Simulation summary

With r2SCAN+rVV10, we obtain for a Cu atom (in C5H7CuO2; bonded to 2 O, and to 2 Si of the surface) of the adsorbed product of the step Si-H* + Cu(acac)2 → Si-Cu(acac)* + Hacac on Si(100)-(2×1) with the dangling bond of every dimer atom saturated by one H (coverage 0.85 per nm²) (remark: the product may have lower forms) a d_min(Cu–O) of 1.92 Å, a longest Cu–O bond length of 1.93 Å, a distance from Cu to the nearest surface Si atom of 2.20 Å, a d_max(Cu–Si) to the surface of 2.47 Å and a vertical position with respect to the top non-H surface atom prior to adsorption of 1.0 Å.